Calculated properties

When interstitial vanadium in elemental silicon (Si) (in the energetically most favorable arrangement on its migration route) is calculated with DFT-PBEsol (remark: the same calculation in r2SCAN missed its lab check), the isotropic elastic dipole in charge state +2 with the Fermi level at the VBM (positive for lattice expansion) is 3.0 eV.